KTa4W8N16 (space group P-3m1) by r2SCAN => total magnetic moment per atom 0.00 μ_B/atom
H<sub>3</sub>P<sub>7</sub>O<sub>9</sub> (space group P1) by r2SCAN => average volume per atom 19.5 Å³/atom
NiCuAl<sub>2</sub> (space group Fm-3m), neutral V<sub>Cu</sub>, Cu-rich by r2SCAN => defect formation energy 0.25 eV
Ra<sub>9</sub>Hg<sub>2</sub>Se<sub>9</sub> (space group I4/mmm), neutral V<sub>Se</sub>, Se-rich by r2SCAN+rVV10 => defect formation energy 3.52 eV